delta-tungsten carbide / hybrid DFT (HSE06) / computed band gap 0.00 eV [measured: band gap 0 eV (a metal, no gap)]